Simulation summary

compound; case; method; remark; result
corundum (alumina); substitutional Sc impurity at the Al site (Sc_{Al}), charge -1, spin 1/2, about C1 symmetry, nucleus: O with 3 Al at 1.81 to 1.95 Å and 1 Sc at 2.19 Å, 2.19 Å from the atom with the most spin, the 2nd highest in isotropic coupling's size of 3 such; PBEsol on HSE06 geometries; -; "isotropic ¹⁷O hyperfine coupling a -21.3 MHz; axial ¹⁷O hyperfine coupling b (A∥ = a + 2b) -1.06 MHz; quadrupole coupling eQVzz/h of ¹⁷O 2.60 MHz; net spin on the atom (in its Voronoi cell) 0.016 electrons"
monoclinic hafnium oxide; substitutional Si impurity at the Hf site next to a substitutional W impurity at the Hf site (Si_{Hf}–W_{Hf}), charge -2, spin 1, about C1 symmetry, nucleus: O with 3 Hf at 2.07 to 2.12 Å, 3.84 Å from the atom with the most spin; r²SCAN on HSE06 geometries; "may be spin-contaminated; in a test radical the isotropic part was over 25% off the all-electron value"; "isotropic ¹⁷O hyperfine coupling a 24.5 MHz; axial ¹⁷O hyperfine coupling b (A∥ = a + 2b) 2.49 MHz"